a free-standing (101) film of 6 cation layers cut from tetragonal (P42/nmc) ZrO2, indexed on a 3.6 × 3.6 × 5.2 Å cell, bare, doped with 2 Sc for Zr and 1 O vacancy per 45 Å² cell, dopants in the middle layers by LDA on r2SCAN+rVV10 geometries (remark: not checked against measurements; the doped film is only metastable; includes a rearrangement of a face) => scandium dissolution energy (bixbyite Sc2O3 in, monoclinic ZrO2 out) 0.555 eV per Sc, absolute change on doping in the vacuum-level difference between the two faces 0.33 eV
isolated (0001)-oriented La2O3 film with 6 cation layers, taken from the hexagonal P-3m1 structure, 1 substitutional Sc on La sites per 53 Å² cell, cation layer 2, no adsorbates, 2×2 in-plane supercell, hkl relative to a 3.9 Å × 3.9 Å × 6.1 Å cell by r2SCAN on r2SCAN+rVV10 geometries (remark: not checked against measurements) => solution energy (taking up bixbyite Sc2O3 and giving off hexagonal La2O3) 0.882 eV per Sc, vacuum-level step change ΔΔE_vac (doped minus undoped, dopant side minus opposite side) 0.14 eV
free-standing wz-GaN(0001) (bulk space group P6_3mc, thickness of 7 cation layers), 2×2 cell, 3 pairs of OH⁻ (+ face) and H⁺ (− face), 1 Ga → Sc per 35 Å² cell, dopants in the outermost cation plane at the + face by PBEsol on r2SCAN+rVV10 geometries (remark: not checked against measurements) => solution energy (taking up rock-salt ScN and giving off wurtzite GaN) -0.649 eV per Sc